First-principles data

a learned potential, on a structure that the potential relaxed and DFT didn't predicts that orthorhombic Co2Al3V5O20 (#63) has an equilibrium volume V_0 from ML force field relaxation only (no DFT relaxation) of 10.61 Å^3/atom, an E_f (MLIP energy and geometry, not DFT-relaxed) of -2.433 eV atom⁻¹ and a MLIP energy above competing phases (MLIP-relaxed structure, no DFT relaxation) of 20 meV per atom.
a learned potential, on a structure that the potential relaxed and DFT didn't predicts that rhombohedral NaBiAl2O6 (#146) has an equilibrium volume V_0 from ML force field relaxation only (no DFT relaxation) of 10.41 Å^3/atom, an E_f (MLIP energy and geometry, not DFT-relaxed) of -2.266 eV atom⁻¹ and a MLIP energy above competing phases (MLIP-relaxed structure, no DFT relaxation) of 108 meV per atom.
a learned potential, on a structure that the potential relaxed and DFT didn't gives rhombohedral Cs3SbS3 (#161) an equilibrium volume V_0 from ML force field relaxation only (no DFT relaxation) of 37.41 Å^3/atom, an E_f (MLIP energy and geometry, not DFT-relaxed) of -1.152 eV atom⁻¹ and a MLIP energy above competing phases (MLIP-relaxed structure, no DFT relaxation) of 17 meV per atom.
a learned potential, on a structure that the potential relaxed and DFT didn't predicts that Tm5Al3 (I4/mcm) has an equilibrium volume V_0 from ML force field relaxation only (no DFT relaxation) of 24.52 Å^3/atom, an E_f (MLIP energy and geometry, not DFT-relaxed) of -0.328 eV atom⁻¹ and a MLIP energy above competing phases (MLIP-relaxed structure, no DFT relaxation) of 17 meV per atom.